DFT results

compound	space group	method	mean distance from Mo to its 4 nearest neighbours [Å]	mean distance from W to its 4 nearest neighbours [Å]
ordered Zn3Mo0.5W0.5N4	Pm	r²SCAN	1.869	1.877